At the PBEsol on HSE06 geometries level, Sn on the Ga site adjacent to a vacant Ga site in wurtzite gallium nitride (space group P6_3mc, No. 186) (charge +1, spin 3/2, about Cs symmetry, nucleus: Ga with 4 N at 1.92 to 1.95 Å, 3.91 Å from the atom with the most spin, mean of 2 alike) (remark: the ground state is unsure) shows a CQ(⁶⁹Ga) of -13.4 MHz and a net unpaired spin inside the atomic Voronoi polyhedron of -0.001 electrons.

At the PBEsol on HSE06 geometries level, Ta on the Ga site in β-gallium oxide (charge +1, spin 1/2, on the Ga site with 6 O at a mean 2.00 Å, about Cs symmetry, nucleus: Ga with 4 O at 1.83 to 1.85 Å, 3.34 Å from the atom with the most spin, mean of 2 alike) (remark: sensitive to the k-mesh) shows a CQ(⁶⁹Ga) of 17.5 MHz and a net unpaired spin inside the atomic Voronoi polyhedron of 0.003 electrons.